With RPBE//rev-vdW-DF2, we obtain for the reaction CH2* + O* → CH* + OH* on the Ru(10-11) surface an activation energy relative to the separately adsorbed reactants of 1.11 eV.